r2SCAN gives the (021) surface of Hf3Pt2CuInSn2 (Imm2) (remark: may be polar) a surface energy of 1.9 J m-2.
r²SCAN+rVV10 predicts that the (331) surface of Ba2AgSb (Fm-3m) has a surface energy of 0.6 J m-2.
r²SCAN+rVV10 predicts that a (201)-oriented surface of tetragonal perovskite PbVO3 (remark: may be polar) has a surface energy of 1.0 J m-2.
r2SCAN predicts that the (111) surface of ScCu4Au (F-43m) has a surface energy of 1.6 J m-2.
r2SCAN predicts that a (331)-oriented surface of PtInSn (#216) has a surface energy of 0.9 J m-2.
r2SCAN predicts that a (10-10)-oriented surface of WRh3 (#194) has a surface energy of 2.6 J m-2.
r2SCAN gives a (010)-oriented surface of Mn15Co21Zn2 (#2) a surface energy of 2.3 J m-2.
r2SCAN gives a (111)-oriented surface of Heusler Co2NbAl (#225) a surface energy of 3.0 J m-2.
r2SCAN predicts that a (10-17)-oriented surface of trigonal Ti2C (#166) has a surface energy of 2.2 J m-2.
r2SCAN gives a (10-13)-oriented surface of CuScS2 (#156) a surface energy of 0.6 J m-2.
r²SCAN+rVV10 predicts that the (010) surface of CsRbC2O4 (P21/c) has a surface energy of 0.3 J m-2.
r2SCAN gives the (21-30) surface of Y4InN3 (P63/mmc) a surface energy of 1.5 J m-2.
r2SCAN gives a (210)-oriented surface of YNbRu2 (#225) a surface energy of 2.1 J m-2.
r2SCAN gives a (211)-oriented surface of rock-salt ScO a surface energy of 1.2 J m-2.
r²SCAN+rVV10 gives a (110)-oriented surface of YCdScTe4 (#74) a surface energy of 0.5 J m-2.
r²SCAN+rVV10 gives a (112)-oriented surface of kesterite Ag2CdSnS4 a surface energy of 0.6 J m-2.